DFT results

Li2HfI6 [R-3]
functional: HSE06+D3
lowest Γ-point phonon frequency excluding acoustic modes (imaginary reported as negative): 46.67 cm-1

Al₃NiRu₂ [Cmmm]
functional: DFT-HSE06
calculated energy band gap: 0.00 eV

ordered Zr₄Hf₀.₅Ti₀.₅Ga [I4/mmm]
functional: optPBE-vdW
density of electronic states g(E) within roughly 0.4 eV on either side of the Fermi level: 1.219 states/eV per atom

ZrGeTe [P4/nmm]
functional: DFT-HSE06
lowest Γ-point phonon frequency excluding acoustic modes (imaginary reported as negative): 85.88 cm-1